{"formula": "Si2As", "sg": "R-3m", "xc": "r²SCAN+rVV10", "theoretical density [g cm⁻³]": 3.30, "energy above the convex hull of competing phases [meV per atom]": 27, "atomisation energy per atom [eV per atom]": 4.28}
{"formula": "CaMn2N2", "sg": "P-3m1", "xc": "r²SCAN", "modulus of rigidity (G) [GPa]": 73, "tensile modulus [GPa]": 181}
{"formula": "CsKGa2O4", "sg": "Pbca", "xc": "r²SCAN+rVV10", "magnetization M [μ_B/atom]": 0.00}
{"formula": "In8SbP7", "sg": "P3m1", "xc": "HSE", "calculated E_gap [eV]": 1.04}
{"formula": "LuPb3(110)", "sg": "Pm-3m", "xc": "r²SCAN", "WF [eV]": 3.65}
{"formula": "Lu4Bi3Te", "sg": "Pm-3m", "case": "spin-orbit: if heavy", "xc": "the Boltzmann equation for a metal (r²SCAN, scaled by Ziman's formula, with PBEsol's spin-orbit correction)", "phonon-limited resistivity at 77 K from the Ziman formula (r2SCAN, including any spin-orbit correction) [μΩ-cm]": 6.05}
{"formula": "Rh2AlGe2", "sg": "P3m1", "xc": "r²SCAN+rVV10", "theoretical density [g cm⁻³]": 8.18, "atomisation energy per atom [eV per atom]": 5.27, "density of states at the Fermi level [per eV per atom]": 0.239}
{"formula": "Mg3H4O", "sg": "Cmcm", "xc": "r²SCAN+rVV10", "theoretical density [g cm⁻³]": 1.76, "energy above the convex hull of competing phases [meV per atom]": 57, "atomisation energy per atom [eV per atom]": 3.11}